Simulation summary

transition-state theory on r2SCAN+rVV10 gives HfCl4 adsorbed on a full inhibitor layer of (dimethylamino)trimethylsilane (bound by SiMe3(NMe2) → SiC3H9* + C2H6N*; 1.2 per nm²) on W(110) surface covered by half a monolayer of oxygen on triply coordinated sites in a (2×1) pattern (1.70 nm² surface unit cell, gas-phase pressure of 10 Pa) (remark: not checked against measurements; with estimated vibrations) a log10 of the equilibrium fractional coverage by the intact molecule at 250 °C, ignoring reactions of 0.0.
transition-state theory on rev-vdW-DF2//r2SCAN+rVV10 gives the reaction Hf(NMe2)4 → C8H23HfN4* + H* (by C-H scission, on the surface's metal atoms; Hf(NMe2)4 = tetrakis(dimethylamido)hafnium) at a full inhibitor layer of (dimethylamino)trimethylsilane (bound by SiMe3(NMe2) → SiC3H9* + C2H6N*; 1.1 per nm²) on ruthenium (0001) surface with an ordered (2×2) oxygen adlayer in hcp hollows at 1/4 monolayer coverage (1.76 nm² surface unit cell, gas-phase pressure of 10 Pa) (remark: not checked against measurements; assumes that the H is carried off; the inhibitors move aside, over an unknown barrier; with estimated vibrations) a log10 of the net rate per site in s⁻¹ at 150 °C, for this reaction in the absence of competing ones of -7.5, a log10 of the net rate per site in s⁻¹ at 250 °C, for this reaction in the absence of competing ones of -7.1 and a log10 of the net rate per site in s⁻¹ at 350 °C, for this reaction in the absence of competing ones of -6.9.
transition-state theory on rev-vdW-DF2//r2SCAN+rVV10 gives the reaction [CH3O]* + Ru(chd)(CO)3 → [CH3O]Ru(chd)(CO)2* + CO (Ru(chd)(CO)3 = tricarbonyl(1,3-cyclohexadiene)ruthenium) at a full inhibitor layer of trimethoxy(propyl)silane (bound by Si(nPr)(OMe)3 → SiC5H13O2* + CH3O*; 1.7 per nm²), less one molecule per cell, on bare TiN(100) (1.78 nm² cell, gas at 10 Pa) (remark: not checked against measurements; a spectator ligand has slipped on or left its metal; with estimated vibrations) a log10 of the net rate per site in s⁻¹ at 150 °C, for this reaction in the absence of competing ones of -28.0, a log10 of the net rate per site in s⁻¹ at 250 °C, for this reaction in the absence of competing ones of -23.2 and a log10 of the net rate per site in s⁻¹ at 350 °C, for this reaction in the absence of competing ones of -19.9.
transition-state theory on r2SCAN+rVV10 predicts that the reaction Hf(NMe2)4 → Hf(NMe2)3* + NMe2* (Hf(NMe2)4 = tetrakis(dimethylamido)hafnium) at a full inhibitor layer of isopropanol (bound by iPrOH → C3H7O* + ½ H2; 3.4 per nm²) on bare Cu(111) surface (1.48 nm² surface unit cell, gas-phase pressure of 10 Pa) (remark: not checked against measurements; from a constrained structure, not a true saddle; the inhibitors move aside, over an unknown barrier; the product can fall back, so it assumes a further step that takes 1 s; with estimated vibrations) has a log10 of the net rate per site in s⁻¹ at 150 °C, for this reaction in the absence of competing ones of -34.6, a log10 of the net rate per site in s⁻¹ at 250 °C, for this reaction in the absence of competing ones of -31.5 and a log10 of the net rate per site in s⁻¹ at 350 °C, for this reaction in the absence of competing ones of -29.4.
transition-state theory on rev-vdW-DF2//r2SCAN+rVV10 gives the reaction O-H* + Ir(MeCp)(chd) → O-Ir(chd)* + MeCpH (Ir(MeCp)(chd) = (1,3-cyclohexadiene)(methylcyclopentadienyl)iridium) on a-SiO2 (4.1 OH/nm²) (1.45 nm² surface unit cell, gas-phase pressure of 10 Pa) (remark: this method missed its lab check on sticking probabilities; a lower path may exist; one patch of a glass that a learned potential made; the slab has a lower form) a log10 of the net rate per site in s⁻¹ at 150 °C, for this reaction in the absence of competing ones of -9.6, a log10 of the net rate per site in s⁻¹ at 250 °C, for this reaction in the absence of competing ones of -7.9, a log10 of the net rate per site in s⁻¹ at 350 °C, for this reaction in the absence of competing ones of -6.8 and a log10 of the net rate per site in s⁻¹ at 450 °C, for this reaction in the absence of competing ones of -5.9.
HSE06-D3(BJ)//r2SCAN+rVV10 gives MoCl5 adsorbed on a full inhibitor layer of ethanol (bound by EtOH + OH* → C2H5O* + H2O; 3.4 per nm²) on model native oxide of W: a-WO3, 4.1 OH nm⁻² (surface cell area 1.46 nm²) (remark: not checked against measurements; one patch of a glass that a learned potential made) a molecular E_ads, negative for exothermic adsorption of -1.11 eV.
r2SCAN+rVV10 predicts that the reaction Ru(chd)(CO)2* + H2 → Ru(chd)(CO)(H2)* + CO on amorphous MoO3 with 4.1 OH per nm² (a model of molybdenum's native oxide), carrying the product of Ru(chd)(CO)3 → Ru(chd)(CO)2* + CO (surface cell area 1.46 nm²) (remark: not checked against measurements; an approximate top, which may be no true saddle; one patch of a glass that a learned potential made; the precursor's own reaction is doubtful) has a reaction barrier from the adsorbed state of 1.34 eV and an ETS relative to the separated reactants of 1.27 eV.
transition-state theory on optB88-vdW//r2SCAN+rVV10 predicts that HfCl4 adsorbed on a full inhibitor layer of acetic acid (bound by AcOH + OH* → C2H3O2* + H2O; 4.5 per nm²) on hydroxylated m-ZrO2(-111) slab carrying 4.5 bridging OH per nm² (1.33 nm² surface unit cell, gas-phase pressure of 10 Pa) (remark: not checked against measurements; the adsorbed precursor has a lower state, perhaps behind a barrier; with estimated vibrations) has a log10 of the equilibrium fractional coverage by the intact molecule at 250 °C, ignoring reactions of 0.0.
transition-state theory on optB88-vdW//r2SCAN+rVV10 predicts that the reaction Si(nPr)(OMe)3 → C6H15O3Si* + H* (by C-H scission, on the surface's metal atoms; Si(nPr)(OMe)3 = trimethoxy(propyl)silane) on clean distorted cubic-phase TaN(100) (1.54 nm² surface unit cell, gas-phase pressure of 10 Pa) (remark: r2SCAN+rVV10 missed its lab check on sticking probabilities; a structure isn't fully relaxed; assumes that the H is carried off; its electronic state is in doubt; the ideal slab's distortion is peculiar to this cell) has a log10 of the net rate per site in s⁻¹ at 150 °C, for this reaction in the absence of competing ones of -2.8, a log10 of the net rate per site in s⁻¹ at 250 °C, for this reaction in the absence of competing ones of -0.1, a log10 of the net rate per site in s⁻¹ at 350 °C, for this reaction in the absence of competing ones of 1.8 and a log10 of the net rate per site in s⁻¹ at 450 °C, for this reaction in the absence of competing ones of 3.2.
transition-state theory on optB88-vdW//r2SCAN+rVV10 predicts that the reaction [C4H9S]* + HfCl4 → Cl* + [C4H9S]HfCl3 at a full inhibitor layer of butanethiol (bound by BuSH + OH* → C4H9S* + H2O; 5.8 per nm²) on hydroxylated hexagonal La2O3(0001), with 10.0 OH per nm² (1.20 nm² cell, gas at 10 Pa) (remark: not checked against measurements; a higher saddle may lie on the way; from a constrained structure, not a true saddle; other bonds change too; the slab has a lower form; the surface has many forms, and lower ones may exist; with estimated vibrations) has a log10 of the forward rate constant from the adsorbed state (s⁻¹) at 250 °C of -13.1.
transition-state theory on ωB97M-V//r2SCAN+rVV10 predicts that trimethylgallium adsorbed on a full inhibitor layer of (dimethylamino)trimethylsilane (bound by SiMe3(NMe2) + H* → SiC3H9* + C2H7N; 2.5 per nm²), less one molecule per cell, on amorphous HfO2 with 6.7 OH per nm² (1.19 nm² cell) (remark: not checked against measurements; one patch of a glass that a learned potential made; with estimated vibrations) has an Arrhenius E_des for intact molecular desorption at 250 °C of 1.11 eV, a log10 of the rate coefficient for molecular desorption in s⁻¹ at 150 °C of 6.4, a log10 of the rate coefficient for molecular desorption in s⁻¹ at 250 °C of 8.9 and a log10 of the rate coefficient for molecular desorption in s⁻¹ at 350 °C of 10.6.
RPBE//r2SCAN+rVV10 gives the reaction Ru(tmm)(CO)3 → C7H5O3Ru* + H* (by C-H scission, on the surface's metal atoms; Ru(tmm)(CO)3 = tricarbonyl(trimethylenemethane)ruthenium) on Mo(110) surface covered by half a monolayer of oxygen on triply coordinated sites in a (2×1) pattern (surface cell area 1.12 nm²) (remark: not checked against measurements) a ΔE_rxn (separated reactants → adsorbed products) of 1.20 eV.
transition-state theory on rev-vdW-DF2//r2SCAN+rVV10 predicts that the reaction Hf(NMe2)4 → C8H23HfN4* + H* (by C-H scission; Hf(NMe2)4 = tetrakis(dimethylamido)hafnium) at a full inhibitor layer of pyridine (bound by pyridine → C5H4N* + H*; 3.8 per nm²) on bare C54-TiSi2(001) slab (1.57 nm² surface unit cell, gas-phase pressure of 10 Pa) (remark: not checked against measurements; the slab has a lower form; with estimated vibrations) has a log10 of the forward rate constant from the adsorbed state (s⁻¹) at 250 °C of -13.1, a log kb (base 10, backward reaction, s⁻¹) at 250 °C of 5.3 and a log10 of the reaction probability per impingement at T = 250 °C of -27.5.
RPBE//r2SCAN+rVV10 gives the reaction MoOCl4 → MoOCl3* + Cl* on bare Rh(111) surface (surface cell area 0.99 nm²) (remark: not checked against measurements; its electronic state is in doubt; r2SCAN+rVV10's magnetism here may be an artefact) a ΔE_rxn (separated reactants → adsorbed products) of -1.63 eV.
HSE06-D3(BJ)//r2SCAN+rVV10 predicts that the reaction Ru(dmbd)(CO)2* + H2 → Ru(dmbd)(CO)2(H2) (which leaves the surface) on wurtzite CoO(0001) with 5.7 bridging OH per nm² (a model of cobalt's native oxide), carrying the product of Ru(dmbd)(CO)3 → Ru(dmbd)(CO)2* + CO (surface cell area 1.40 nm²) (remark: not checked against measurements; other bonds change too) has a ΔE_rxn (separated reactants → adsorbed products) of -0.09 eV, an E(separated products) − E(separated reactants) of 1.26 eV and a gaseous product desorption energy of 1.35 eV.
r2SCAN+rVV10 gives the reaction MoOF3* + H2 → MoHOF2* + HF on Cu2O(100) with 5.6 bridging OH per nm² (a model of copper's native oxide), carrying the product of O-H* + MoOF4 → O-MoOF3* + HF (1.43 nm² cell) (remark: the precursor's own reaction is doubtful) a dTS(H–F) of the bond formed in the reaction of 1.18 Å, a dTS(Mo–H) of the bond formed in the reaction of 1.88 Å, an interatomic H–H distance at the TS for a bond that breaks of 0.99 Å, a dTS(Mo–F) of the bond cleaved in the reaction of 2.57 Å, a lower limit of the transition-state imaginary frequency of 394 cm⁻¹ and a ZPE correction to ETS (reference: separated reactants) of 0.11 eV.